Simulation summary

TiN(111) slab capped by a complete O plane in place of the next N plane, with one O–H bond per three capping O atoms, surface Ti atom (bonded to 3 O, and to 2 O of the adsorbate; 0.6 Å above the adsorbate-free surface's top heavy atom) beside reacted O2 (turned into HO2 (with H from the slab, on Ti)), coverage 1.08 per nm²
functional: r2SCAN ΔSCF on r2SCAN+rVV10 geometries
remark: its lab check passed, but had no case like this; an idealized termination; its calibration, in a metal, may not carry over; other products may be lower
titanium 2p3/2 electron binding energy below the Fermi level after calibration against a single experimental peak: 455.97 eV

surface-fluorinated rutile TiO$_2$(110) (5.2 F_t and 5.2 F_br per nm²)
functional: PBEsol ΔSCF on r2SCAN+rVV10 geometries
remark: its lab check passed, but had no case like this; one of several forms of this termination; the surface is metastable, as it has a lower form; its calibration, in a metal, may not carry over
binding energy E$_b$ of the 2p3/2 level of interior titanium approximately 5 Å deep (with respect to the vacuum level, aligned to one measured peak): 464.52 eV

amorphous HfO$_2$ capacitor with TiN(001) electrodes and 5.2 excess O atoms per nm², Ti atom (bonded to 5 O at 1.86 to 2.17 Å and 1 N at 2.24 Å; 4.7 Å from the defect's centre; 2.2 Å into the amorphous HfO2 from the electrode's outer plane) at F on N's site (in the electrode's outer plane) in a stack
functional: PBEsol ΔSCF on r2SCAN geometries
remark: atoms' shifts narrowly missed their lab check; one small model of the interface; the stack has a lower, rebuilt form; includes a wider rearrangement of the stack; atoms move off their sites; a final state screened by an electron from the metal, up to 1 eV under the poorly screened one
Ti 2p3/2 CEBE (zero at E$_F$, scale calibrated to one measured line): 456.83 eV
Ti 2p CLS vs. the average BE in the defect-free electrode interior: 1.32 eV
initial-state contribution to the Ti 2p core-level shift relative to the mean line position inside the electrode without the defect: 1.31 eV
final-state contribution to the Ti 2p core-level shift relative to the mean line inside the electrode without the defect: 0.01 eV

bare C54-TiSi2(001), surface Ti atom (bonded to H and 8 Si, and to Si of the adsorbate; 0.1 Å below the adsorbate-free surface's top heavy atom; one of 2 alike) beside reacted Si2H6 (split into 2 × SiH3 (on Si and Ti)), coverage 0.64 per nm²
functional: PBEsol ΔSCF on r2SCAN+rVV10 geometries
remark: its lab check passed, but had no case like this; the thin slab distorts; the surface is metastable, as it has a lower form; its calibration, in a metal, may not carry over; other products may be lower
titanium 2p3/2 electron binding energy below the Fermi level after calibration against a single experimental peak: 453.63 eV